Crystal & Symmetry & System & Theory & Result \\
\hline
titanium digermanide & P6222 & (0001) slab, slab thickness = 11.3 Å & r2SCAN meta-GGA & work function 4.1 eV \\
Sc2V3O8 & C2/m & (100) slab, slab thickness = 14.9 Å & r2SCAN meta-GGA & largest spin moment on one atom 1.487 μB \\